First-principles data

Task: estimate the BEEF-vdW result for Mo2InGaO8 (Imm2) (remark: doubtful: it includes the strain energy of another functional's geometry).
Answer: formation energy referenced to the I41md phases of MoGaO4 and MoInO4 12.24 meV/atom